First-principles data

## SrHgSiS4 in No. 40
r²SCAN+rVV10 results
conduction-band density-of-states effective mass: 2.7 m_0
conduction-band effective DOS at room temperature: 1.1e+20 per cm³
ΔE to next CB: 0.28 eV
effective mass of holes: 0.69 m_0
m*_DOS,h: 0.92 m_0
effective density of states in the valence band at room temperature: 2.2e+19 per cm³

## Li2Sc2ZrSe6 in C2/m
r²SCAN shifted to the HSE06 gap results
n_∞: 2.75
electronic contribution to the dielectric constant: 7.55
589 nm refractive index: 3.18
optical birefringence (λ → ∞): 0.300
birefringence value (Δn) at λ = 589 nm: 0.560
photon energy hν at the 1 per micron onset of direct absorption: 2.44 eV